Simulation summary

BaAg₅ (P6/mmm) was studied in r²SCAN, where its ħω_p,a equals 3.9 eV and its plasma frequency ωp along c equals 7.0 eV.